Compound & Case & Theory & Remark & Result \\
\hline
reaction SiH3CH3* → CH3* + SiH3* on Co/Si-terminated CoSi(100) precovered with 3.2 Me-amd per nm² & 1.56 nm² cell, Me-amd: N,N'-dimethylacetamidinate & r2SCAN+rVV10//rev-vdW-DF2 & not checked against measurements; it may split as it lands; the layer has a lower arrangement that the search missed; the slab's lower magnetic state isn't used & reaction energy (each species adsorbed separately) -0.14 eV \\
reaction Hf(cyclo[CCHCHCHCH])(N(CH3)2)3* → Hf(N(CH3)2)3* + cyclo[CCHCHCHCH]* on Si-terminated HfSi(210) (axes b < c < a) & - & rev-vdW-DF2 & this method puts whole depositions too far uphill; an adsorbate's ring lies on the surface, and has nearly left its metal & reaction energy (each species adsorbed separately) -0.33 eV \\
the reaction CH3C* → CH2C* + H* on Ni/Si-terminated NiSi(010) (axes b < a < c) & - & RPBE//rev-vdW-DF2 & not checked against measurements & reaction energy (each species adsorbed separately) -0.02 eV \\
adsorbate-free GaN(10$\bar{1}$0) & reaction H2O → OH* + H* (dissociative adsorption), lateral cell area of 0.99 nm² & ωB97M-V//r2SCAN+rVV10 & not checked against measurements & reaction energy (from the separated reactants to the product) -2.14 eV; reaction energy (from the separated reactants to the product, at the best site found) -2.50 eV \\
amorphous Si2N2O & reaction Si-O + H2S → Si-SH + H-O of one molecule with one Si-O bond, mean over 3 typical bonds & r2SCAN on r2SCAN+rVV10 geometries & the same calculation in r2SCAN+rVV10 missed its lab check on reaction energies; a learned potential made the glass; at some sites the attacked bond doesn't fully break & reaction energy (from the free gas and the empty glass, negative if favourable) 3.07 eV \\
SiH$_2$F* dissociation to SiH$_2$* + F* at the (111) surface of platinum & - & RPBE//rev-vdW-DF2 & not checked against measurements & reaction energy (each species adsorbed separately) 1.47 eV \\
the reaction Hf(CH3)2* + H* → Hf(CH3)* + CH4* on Hf/N-terminated HfN(100) & - & RPBE//rev-vdW-DF2 & this method puts whole depositions too far uphill & reaction energy (each species adsorbed separately) 0.97 eV \\
β-Si$_3$N$_4$(0001) surface with 6.0 NH$_2$/nm² and 6.0 NH/nm² & reaction Al-N-H* + AlMe3 → Al-N-AlMe2* + CH4 (next cycle's ligand exchange; following N-H* + AlMe3 → N-AlMe2* + CH4 and then N-AlMe2* + NH3 → N-AlMe(NH2)* + CH4 and then N-AlMe(NH2)* + NH3 → N-Al(NH2)2* + CH4; the grafted Al is bonded to one N and two NH2 of the surface), lateral cell size 1.50 nm² & HSE06-D3(BJ)//r2SCAN+rVV10 & not checked against measurements; other bonds change too & reaction energy (from the separated reactants to the separated products) -2.38 eV; reaction energy (from the separated reactants to the adsorbed products, before desorption) -2.59 eV; desorption energy of the gaseous product 0.21 eV \\
amorphous GeSe2 & reaction Ge-Se + HF → Ge-F + H-Se of one molecule with one Ge-Se bond, at one 2.37 Å bond picked as typical, with the attacked Ge bonded to 4 Se, and the leaving Se to 2 Ge at an angle of 98° to the bond & r2SCAN on r2SCAN+rVV10 geometries & the same calculation in r2SCAN+rVV10 missed its lab check on reaction energies; a learned potential made the glass & reaction energy (from the free gas and the empty glass, negative if favourable) 0.27 eV \\
reaction Al(CH$_3$CH(CH$_2$)CH$_3$)F* → Al(CH$_3$CH(CH$_2$)CH$_3$)* + F* on Al-terminated D023-ZrAl$_3$(110) & - & RPBE//rev-vdW-DF2 & this method puts whole depositions too far uphill & reaction energy (each species adsorbed separately) 0.17 eV \\
H$_2$* → 2H* step on Rh(111) precovered with hexafluoroacetylacetonate (hfac) at 1.9 per nm² & 1.57 nm² cell, hfac: hexafluoroacetylacetonate & rev-vdW-DF2 & not checked against measurements & reaction energy (each species adsorbed separately) -0.47 eV \\
*Ni(PF$_3$)$_3$ → *Ni(PF$_3$)$_2$ + *PF$_3$ on the Al-terminated (100) facet of NiAl & - & RPBE//rev-vdW-DF2 & this method puts whole depositions too far uphill & reaction energy (each species adsorbed separately) -2.28 eV \\
(2×2) reconstruction of clean InAs(111)B & reaction AsH3(g) → AsH2* + H* (dissociative adsorption) at two atoms of one trimer (bare As and bare As), lateral cell area of 1.92 nm² & RPBE//r2SCAN+rVV10 & not checked against measurements; other bonds change too & reaction energy (from the separated reactants to the product) 1.35 eV \\
amorphous Si$_{28}$B$_{24}$N$_{54}$C$_8$H$_{10}$ cell representing SiBCN with 8 at.% H & reaction B-C + HBr → B-Br + H-C of one molecule with one B-C bond, mean from a sample of 3 typical bonds & rev-vdW-DF2 on r2SCAN+rVV10 geometries & the same calculation in r2SCAN+rVV10 missed its lab check on reaction energies; the glass is a bond-switching model; this glass's gap and easiest reactions may be those of defects; many such bonds gave no path & reaction energy (from the free gas and the empty glass, negative if favourable) 0.66 eV \\
amorphous silicon oxycarbide with 9% C and no H (modelled as Si42C10O64) & reaction Si-O + HBr → Si-Br + H-O of one molecule with one Si-O bond, mean over 3 typical bonds & PBE0-D3(BJ) on r2SCAN+rVV10 geometries & the same calculation in r2SCAN+rVV10 missed its lab check on reaction energies; the glass is a bond-switching model; at some sites the attacked bond doesn't fully break & reaction energy (from the free gas and the empty glass, negative if favourable) 1.12 eV \\
adsorbed CH$_3$OH → adsorbed CH$_2$OH + adsorbed H on Ru(0001) bearing 1.9 adsorbed chd per nm² & 1.59 nm² cell, chd: 1,3-cyclohexadiene & RPBE//rev-vdW-DF2 & not checked against measurements & reaction energy (each species adsorbed separately) 0.04 eV \\
a-SiO$_2$ (1 OH per 6 Si, Si$_{36}$O$_{75}$H$_6$ supercell) & reaction Si-OH + CH3OH → Si-OCH3 + H2O of one molecule with one Si-OH bond, cleavage of one 1.61 Å bond chosen for a low-lying transition state, between an attacked Si bonded to 4 O and a leaving O bonded to 1 H and 1 Si with a bond angle of 120° & rev-vdW-DF2 on r2SCAN+rVV10 geometries & the same calculation in r2SCAN+rVV10 missed its lab check on reaction energies; the glass is a bond-switching model & reaction energy (from the free gas and the empty glass, with the by-product removed to the gas, negative if favourable) -0.09 eV \\
Ge(110) surface with all other surface sites capped by H & reaction CH3* + H* → CH4(g) (recombinative desorption) at two top atoms that face each other across a trough (Ge-CH3 and Sn-H), lateral cell area of 1.36 nm² & r2SCAN+rVV10 & not checked against measurements & reaction energy (to the separated products) 0.92 eV; reaction energy (to the adsorbed products, before desorption) 0.80 eV; desorption energy of the gaseous product 0.12 eV \\
decomposition of *CCHCHCHC to *CHCHC and *CHC over ScSi(010) terminated by both Sc and Si (lattice constants c < a < b) & - & optB88-vdW//rev-vdW-DF2 & not checked against measurements & reaction energy (each species adsorbed separately) 0.50 eV \\
reaction SiI* + H* → HI* + Si* on Si-terminated NiSi2(111) precovered with 15.6 Si per nm² & lateral cell area: 1.15 nm² & rev-vdW-DF2 & not checked against measurements; the surface itself rearranges; an adsorbed state may be short-lived & reaction energy (each species adsorbed separately) 1.27 eV \\
the reaction Ta(NH2)Cp2* + H* → Ta(NH2)(Cp)* + CpH* on N-terminated ε-TaN(10-11) & - & rev-vdW-DF2 & this method puts whole depositions too far uphill & reaction energy (each species adsorbed separately) -0.39 eV \\
decomposition of CH$_3$* into CH$_2$* and H* over the Mo/Si-terminated (110) facet of MoSi$_2$ in its tetragonal phase & - & r2SCAN+rVV10//rev-vdW-DF2 & not checked against measurements & reaction energy (each species adsorbed separately) -0.09 eV \\
hydroxylated m-HfO$_2$($\bar{1}$11) slab carrying 2.3 terminal OH and 2.3 bridging OH groups per square nanometre & reaction O-H* + O-WF5* → (O)2WF4* + HF (later ligand exchange; following O-H* + WF6 → O-WF5* + HF; the grafted W is bonded to two O of the surface), lateral cell size 1.31 nm² & r2SCAN+rVV10 & not checked against measurements & reaction energy (to the separated products) 2.09 eV; reaction energy (to the adsorbed products, before desorption) 1.38 eV; desorption energy of the gaseous product 0.70 eV \\
reaction Me-amd* → CH3CNCH3* + CH3N* on Al/Cu-terminated θ-CuAl2(101) & Me-amd: N,N'-dimethylacetamidinate & rev-vdW-DF2 & not checked against measurements & reaction energy (each species adsorbed separately) -0.11 eV \\